First-principles data

CdIn4Sb4S [R3m] was studied in the study of doping limits (r²SCAN+rVV10, against HSE06's band edges), where its n-type doping limit below the CBM equals -0.17 eV and its p-type dopability limit above the valence band edge equals -0.33 eV.
Within r2SCAN, Ti5Te [C2/m] (no spin) is found to have a mass density of 5.73 g/cm³, an E_coh of 4.52 eV/atom and an electronic DOS g(E_F) of 0.842 per eV per atom.
Within r2SCAN, Fe3Zn4 [P63/m] is found to have a mass density of 7.96 g/cm³, a decomposition energy ΔE_d (compound minus competing phases) of 33 meV atom⁻¹, an E_coh of 2.83 eV/atom and an electronic DOS g(E_F) of 0.35 per eV per atom.
HfFeSi [Pnma] was studied in PBEsol, where its net magnetic moment μ equals 0.0 μ_B/atom.
alpha-BaCaAlF7 was studied in r²SCAN+U, scaled to measurement, where its r²SCAN+U emission energy E_em of Mn²⁺ equals 2.30 eV.
cubic Ac1 Ga1 O3 [Pm-3m, cubic] was studied in derived from HSE06, and from the study of self-trapping (r²SCAN, with the carrier's self-interaction removed), with any spin-orbit correction, where its theoretical E_g (incl. any SOC shift) − STH level depth equals 3.66 eV.
Within r²SCAN+U, triclinic F48 K1 Mo8 Y7 [P-1, triclinic] is found to have an E_form of -3.5 eV/atom.
Within r2SCAN, a dilute Pd impurity in orthorhombic Hf15 N8 Pd1 [Imm2, orthorhombic] is found to have a dopant solution energy of 2.45 eV, a dopant solution energy at the solubility limit of 3.98 eV, a ΔV per solute atom of -1.3 Å^3 and a binding energy of the impurity-vacancy pair of 1.11 eV.
Within HSE06, tetragonal S2 Te1 Zn3 [I-4m2, tetragonal] is found to have a theoretical E_g of 2.2 eV.
Within r²SCAN+rVV10, trigonal Cu1 Mn1 Na1 Te2 [P3m1, trigonal] is found to have a minimum swap energy ΔE_swap over pairs of unlike atoms of -0.15 eV.
Within r2SCAN, hexagonal Co3 Si1 [P6_3/mmc, hexagonal] is found to have a mean atomic volume of 11 Å^3/atom.
Within r2SCAN, hexagonal Ba2 Ge5 O18 Si3 [P-6, hexagonal] is found to have a K_0 of 125 GPa.
Within r2SCAN, monoclinic B2 S4 Sr1 [P2_1/c, monoclinic] is found to have a m*_DOS,e of 1.87 m_e, a DOS effective mass m_d* for holes of 2.43 m_e, a minimum CB to CB+1 separation ΔE_min around the CBM of 0.00 eV, a lightest principal electron mass of 1.36 m_e, an electron effective mass in the heaviest direction of 2.27 m_e and a magnitude of the exchange splitting of the conduction band edge of 0.00 eV.
Within HSE06 with spin-orbit coupling, triclinic Bi15 O24 Sb1 [P1, triclinic] is found to have a CB-edge spin splitting Δ_c from HSE06 of 5 meV, a linear spin-splitting coefficient at the conduction band minimum (HSE06) of 0.16 eV Å, a Rashba character of the spin texture around the conduction band minimum in HSE06 of 10 %, a proportion of conduction band edge spin polarization along one axis, HSE06 hybrid functional of 62 %, a HSE06-calculated overall uniaxial share of spin polarisation at the conduction band edge of 62 % and a ΔE_valley (VBM, HSE06) of 0.000 meV.
Within HSEsol, Mg15ZnSn16As16P16 [C2] is found to have a mean atomic volume of 26 Å^3/atom.
Ca3La3(BO3)5 [P63mc] was studied in r2SCAN, where its E_form equals -3.3 eV/atom.